First-principles data

NaCuH<sub>2</sub>S<sub>2</sub> (Pccm, no. 49) | DFT-PBE | density ρ: 2.471 g/cm3 | mean nearest-neighbor separation: 1.778 Å | unit-cell parameter a: 4.847 Å | unit cell dimension b: 6.537 Å | c-axis lattice parameter: 6.477 Å | average nearest-neighbor distance at the 8-coordinate Cu site: 2.710 Å
Cu<sub>2</sub>WS<sub>2</sub>Se<sub>2</sub>, two-dimensional structure, under an in-plane biaxial strain of +0.8% | DFT-PBE (remark: doubtful: the differences between the cells may be largely numerical noise or rounding) | conduction-band effective mass: 1.19 mₑ